Within r²SCAN, cubic CdO2 in Pa-3 (-3.6% biaxial strain in the (110) plane) is found to have a theoretical bandgap of 1.87 eV.
PtPd2Au in P4/mmm (on the lattice of PtPd2Cu) was studied in GGA-PBEsol, where its in-plane ρ0 × λ (⊥ c) equals 5.216 10⁻¹⁶ Ω m² and its ρ0λ along c equals 5.657 10⁻¹⁶ Ω m².